Q: What does GW (G0W0@HSE06) give for TlYTe4 (space group P4/nbm) (start: HSE06)?
A: The calculated band gap is 0.82 eV.

Task: estimate the DFT (r2SCAN) result for Sr2TeS (space group R-3m).
Answer: calculated band gap 2.08 eV

Task: estimate the hybrid DFT (HSE06) result for BiPt2O4 (space group P-1).
Answer: calculated band gap 0.00 eV

Q: What does hybrid DFT (HSE06) give for Bi24CrSb7Te48 (space group Cm)?
A: The calculated band gap is 0.78 eV.